Compound; Space group; Functional; Remark; Result
Ta₂ZrC₃; #164; PET-OMAD-S (machine-learned potential); -; volume 11 Å³/atom
Cr₃PO₇; #160; PET-OMat-S (machine-learned potential); without LO-TO splitting; top optical phonon 1047 cm-1